DFT results

gaseous HNO3 (name: nitric acid) was studied in ωB97X-D3(BJ), where its net charge on the OH group from Hirshfeld population analysis equals 0.07 e, its q$_{Hirshfeld}$(N) equals 0.28 e, its lowest Hirshfeld charge q(O) among O atoms with no bonded H neighbors equals -0.19 e and its highest Hirshfeld charge among O atoms not bonded to H equals -0.16 e.

Within ωB97X-D3(BJ), gaseous CF3CH2OH (name: 2,2,2-trifluoroethanol) is found to have a net charge on the OH group from Hirshfeld population analysis of -0.04 e, a net charge on the CH$_{2}$ group from Hirshfeld population analysis of 0.10 e, a net Hirshfeld charge on the carbon atom carrying no hydrogen atoms of 0.20 e and a Hirshfeld (stockholder) charge of each F atom of -0.08 e.

gaseous HOCO⁺ (singlet, cation of: hydroxyformyl radical) was studied in ωB97X-D3(BJ), where its net charge on the OH group from Hirshfeld population analysis equals 0.38 e, its q$_{Hirshfeld}$(C) equals 0.56 e and its net Hirshfeld charge on the oxygen atom carrying no hydrogen atoms equals 0.06 e.